DFT results

Q: What does RPBE//r2SCAN+rVV10 give for the reaction S(g) → S(surface) on initially bare Ge(100), with buckled dimers (p(2×2)), after adsorbing 0.8 S per nm² (1.28 nm² cell) (remark: r2SCAN+rVV10 missed its lab check on metals)?
A: The average reaction energy from zero to this coverage is -3.43 eV.